Q: What does PBEsol on HSE06 geometries give for C on Al's site next to Zn on Al's site in α-Al2O3 (R-3c) (charge +2, spin 1, about C1 symmetry, nucleus: O with 4 Al at 1.88 to 2.05 Å, 4.48 Å from the atom with the most spin)?
A: The ¹⁷O isotropic hyperfine coupling constant is -8.71 MHz, the anisotropic part b of the ¹⁷O hyperfine interaction (A∥ = a_iso + 2b) is -16.3 MHz and the spin density integrated over the atom's Voronoi cell is 0.202 electrons.

Q: What does DD-PBE0 on HSE06 geometries give for the complex formed by a N substitutional on O and a Zr substitutional on Hf in baddeleyite-type hafnium dioxide (charge 0, spin 1/2, on the O site with 3 Hf at a mean 2.08 Å, about C1 symmetry, nucleus: O with 3 Hf at 2.14 to 2.26 Å and 1 Zr at 2.25 Å, 2.97 Å from the atom with the most spin) (remark: this charge is never the stable one)?
A: The ¹⁷O isotropic hyperfine coupling constant is -4.71 MHz, the anisotropic part b of the ¹⁷O hyperfine interaction (A∥ = a_iso + 2b) is -2.48 MHz, the quadrupolar coupling constant χ of oxygen-17 is -0.59 MHz and the spin density integrated over the atom's Voronoi cell is 0.015 electrons.